Computed values

Ba3MnRu2O9 (space group P-3m1), at 300 K | r2SCAN+U | lattice thermal conductivity: 4.7 W/m-K | isotopically pure lattice thermal conductivity: 4.7 W/m-K | lattice thermal conductivity κL for 100 nm grains: 3.4 W/m-K | thermal diffusivity of the lattice: 1.8 mm²/s | CV per unit volume: 2.58 MJ/(m³ K) | heat-capacity-weighted anharmonic linewidth (% of frequency): 2.1
L12 Pt3Pb (space group Pm-3m) | r2SCAN + SOC (remark: The undoped crystal's own electrons and holes change the coefficient by 10 μV/K or more up to 10²¹ per cm³ at 300 K, up to 10²¹ at 600 K and up to 10²¹ at 900 K, and the second set's often at heavier doping and lower temperature too. Those values hang on the overlap, and on giving electrons and holes the same relaxation time. HSE06 gives these bands no gap) | intrinsic carrier concentration at 300 K: 7.8e+20 per cm³ | intrinsic carrier concentration at 600 K: 9.1e+20 per cm³ | intrinsic carrier concentration at 900 K: 1.1e+21 per cm³
L10 CoNi (space group P4/mmm) | DFT-r2SCAN | Raman efficiency dS/dΩ of the most intense line: 0 ×10⁻⁹ per cm per sr | total Raman efficiency S_tot: 0 ×10⁻⁹ per cm per sr
CrBr3 (space group R-3) | r2SCAN+U+rVV10 | energy above hull (E_hull): 0.0 meV per atom | crystal density: 4.55 g/cc; vs measured: density 4.68 g/cm³ (hexagonal, 298 K)
1T-TiS2 | r2SCAN+rVV10 (remark: may be too low, without LO-TO splitting) | largest phonon frequency in the Brillouin zone: 404 cm-1
Bi2Te3 (space group Fmm2), conduction-band electrons | HSE06 + SOC | Seebeck coefficient at 300 K and a carrier concentration of 1e+18 cm⁻³: -296 μV/K | Seebeck coefficient at 300 K and a carrier concentration of 1e+19 cm⁻³: -187 μV/K | Seebeck coefficient at 300 K and a carrier concentration of 1e+20 cm⁻³: -42 μV/K
AuScS2 (space group R3m) | DFT-r2SCAN (remark: has imaginary modes; without LO-TO splitting) | highest-frequency Γ mode without LO–TO splitting: 394 cm-1
stannite Cu2HgGeS4 (space group I-42m) | DFT-r2SCAN | coefficient of thermal expansion (CTE) in the a direction at 300 K: 11.4 ppm/°C | thermal expansion coefficient along the b axis at 300 K: 11.4 ppm/°C | linear thermal expansion coefficient along the c axis at 300 K: 8.6 ppm/°C
Ca2Al(SO4)2ClF2·4H2O (space group I4/m) | DFT-r2SCAN | vibrational contribution to the free energy at 50 K: 148 meV per atom | vibrational contribution to the free energy at 100 K: 147 meV per atom | vibrational contribution to the free energy at 200 K: 139 meV per atom | vibrational contribution to the free energy at 298 K: 125 meV per atom | vibrational contribution to the free energy at 600 K: 56 meV per atom | vibrational contribution to the free energy at 1000 K: -81 meV per atom
alpha-K2ZnBr4, holes | HSE06 + SOC | Seebeck coefficient at 900 K and a carrier concentration of 1e+18 cm⁻³: 729 μV/K | Seebeck coefficient at 900 K and a carrier concentration of 1e+19 cm⁻³: 531 μV/K | Seebeck coefficient at 900 K and a carrier concentration of 1e+20 cm⁻³: 334 μV/K | Seebeck coefficient at 900 K and a carrier concentration of 1e+21 cm⁻³: 143 μV/K
Fr2TcCl6 (space group Fm-3m) | r2SCAN+rVV10 | vibrational contribution to the free energy at 50 K: 26 meV per atom | vibrational contribution to the free energy at 100 K: 19 meV per atom | vibrational contribution to the free energy at 200 K: -7 meV per atom | vibrational contribution to the free energy at 298 K: -44 meV per atom | vibrational contribution to the free energy at 600 K: -200 meV per atom | vibrational contribution to the free energy at 1000 K: -466 meV per atom
ordered Hg0.5Zn0.5S (space group P-4m2) | DFT-r2SCAN | √⟨u_c²⟩ of Hg at 298 K: 0.140 Å | rms vibrational amplitude of mercury in a direction perpendicular to c at 298 K: 0.164 Å | √⟨u_c²⟩ of Zn at 298 K: 0.117 Å | rms vibrational amplitude of zinc in a direction perpendicular to c at 298 K: 0.118 Å | √⟨u_c²⟩ of S at 298 K: 0.106 Å | rms vibrational amplitude of sulfur in a direction perpendicular to c at 298 K: 0.110 Å